gaseous InMe(NMe2)2, name: bis(dimethylamido)(methyl)indium | ωB97M-V//ωB97X-D3(BJ) | √⟨r²⟩ of the excess-electron orbital at the anion's equilibrium structure 2.4 Å
gas-phase reaction SbCl3(PMe3) → SbCl3 + PMe3 | a collision-limit estimate on CCSD(T)//PBE0-D3(BJ) (remark: not checked against measurements) | upper limit of log10 k∞ (k∞ in s⁻¹) at 200 °C 12.7
amorphous In-Ga-Zn-O (In:Ga:Zn = 1:3:2), O atom (bonded to 2 Ga and 1 Zn at 1.82 to 1.95 Å), quenched, defect-free, sample ID 5 | DFT (r2SCAN) (remark: such values missed their lab check; a learned potential made the glass) | oxygen-17 quadrupolar coupling C_Q 4.71 MHz | η (EFG) 0.16
the gas-phase reaction Ni(acac)2 + HF → NiF(acac) + Hacac, acac: acetylacetonato | ωB97M(2)//PBE0-D3(BJ) (remark: not checked against measurements; a ground state's spin is unsure) | ΔH(298 K) of reaction 122.2 kJ mol⁻¹
gas-phase reaction of RhH(CO)3 with SiH4 giving the oxidative-addition product RhH2(SiH3)(CO)3 | ωB97X-D3(BJ) | net atomic charge of Rh in the product from Hirshfeld population analysis 0.17 e
gas-phase reaction PH2(NCO) → PH + HNCO | ωB97M(2)//PBE0-D3(BJ) (remark: not checked against measurements; the products need a change of spin) | one-step enthalpy of the transition state relative to the reactants at 298 K 269.7 kJ mol⁻¹
an interstitial N2 molecule in amorphous InGaZnO4 of low density (5.53 g/cm³), at a site beside a void where it rests at charge 0 as an N2 molecule, with N bonded to no metal, and N bonded to no metal, Fermi level at the conduction band minimum, against N2 gas | hybrid DFT (HSE06) (remark: a learned potential made the glass; not checked against measurements; without dispersion; one site in one model) | energy required to form the defect in charge state 0 0.80 eV
P-site-doped InP (F-43m) with 7.3×10²⁰ Te atoms per cm³ (3.7% of that sublattice), periodically arranged neutral impurities, cell dimensions from r2SCAN+rVV10 for the undoped crystal, no spin-orbit interaction | TASK on r2SCAN geometries (remark: not checked against measurements; the sampled k-points may miss some valleys) | Fermi energy measured from the bottom of the conduction band in the dopant-free host with as many added electrons and a uniform neutralizing background 0.760 eV